Simulation summary

Formula; Space group; Method; Result
orthorhombic La3Pt2Si; Cmcm; DFT (r2SCAN); "transport spin polarization (negative if minority spins dominate) 0.0 %; minimum plasma frequency over all directions 2.34 eV; free-carrier plasma frequency along the direction where it is highest 3.04 eV; product of bulk resistivity and electron mean free path 24.7 10⁻¹⁶ Ω m²; ρλ along the best axis 19.6 10⁻¹⁶ Ω m²; product of bulk resistivity and mean free path along the least favourable axis 30.3 10⁻¹⁶ Ω m²"
tetragonal Pt4Si; P4/nmm; DFT (r2SCAN); "transport spin polarization (negative if minority spins dominate) 0.0 %; minimum plasma frequency over all directions 4.40 eV; free-carrier plasma frequency along the direction where it is highest 5.69 eV; product of bulk resistivity and electron mean free path 11.7 10⁻¹⁶ Ω m²; ρλ along the best axis 10.0 10⁻¹⁶ Ω m²; product of bulk resistivity and mean free path along the least favourable axis 17.3 10⁻¹⁶ Ω m²"
tetragonal MoPd4; I4/m; DFT (r2SCAN); "transport spin polarization (negative if minority spins dominate) 0.0 %; minimum plasma frequency over all directions 4.07 eV; free-carrier plasma frequency along the direction where it is highest 4.19 eV; product of bulk resistivity and electron mean free path 10.8 10⁻¹⁶ Ω m²; ρλ along the best axis 10.5 10⁻¹⁶ Ω m²; product of bulk resistivity and mean free path along the least favourable axis 11.0 10⁻¹⁶ Ω m²"
monoclinic Nd4As5Te3; Pm; r2SCAN+rVV10; "transport spin polarization (negative if minority spins dominate) 0.0 %; root-mean-square band velocity at EF 3.85 10⁵ m/s; minimum plasma frequency over all directions 1.34 eV; product of bulk resistivity and electron mean free path 56.2 10⁻¹⁶ Ω m²; ρλ along the best axis 36.6 10⁻¹⁶ Ω m²; product of bulk resistivity and mean free path along the least favourable axis 94.8 10⁻¹⁶ Ω m²"